Computed values

formula, symmetry, method, result
triclinic ORuZr6, P-1, r²SCAN, ΔHf -0.89 eV atom⁻¹
monoclinic O2Sr, C2, r²SCAN, calculated electronic band gap 1.78 eV